Simulation summary

| compound | case | functional | proportion of the vibrational mode's kinetic energy localised on the phosphorus of the defect | fraction of the mode's kinetic energy on a Ga atom 2.44 Å from the defect's P atom | kinetic energy fraction of the mode localised on the largest contributor of the 3 Si neighbours at 2.33 Å from the defect P | 2nd highest kinetic energy distribution (KED) fraction among the 3 silicon atoms 2.33 Å from the defect's phosphorus | 3rd largest fractional contribution to the mode kinetic energy among the 3 Si neighbors 2.33 Å away from the P of the defect | angle between ⟨111⟩ and the displacement of the defect P atom [degrees] |
|---|---|---|---|---|---|---|---|---|
| zincblende SiGe | Ga_Si–P_Ge center, an ordered alloy, charge 0, C3v symmetry, local vibrational mode: the 2nd highest of 4, mainly a stretch of Ga-P, in a phonon gap | r²SCAN | 0.51 | 0.14 | 0.07 | 0.07 | 0.07 | 0 |